HSE06 gives ordered Hf$_{1.5}$Zr$_{0.5}$CSn (space group P3m1, trigonal) a density of states within about 0.2 eV of the Fermi level of 0.315 states/eV per atom.